Computed values

Crystal	Space group	Case	Method	Result
(10-10)-oriented hexagonal SnYb<sub>2</sub> surface	P6<sub>3</sub>/mmc	outermost layer YbSn, subsurface 2 Yb	r2SCAN meta-GGA	vertical relaxation of surface ytterbium (negative towards the centre of the slab) 0.19 Å; vertical relaxation of surface tin (negative towards the centre of the slab) -0.11 Å
Cs3MgH5	I4/mcm	(110) surface, ending in half a plane of Cs2H2 over Cs	r2SCAN meta-GGA	vertical relaxation of surface cesium (negative towards the centre of the slab) -0.25 Å; vertical relaxation of surface hydrogen (negative towards the centre of the slab) 0.02 Å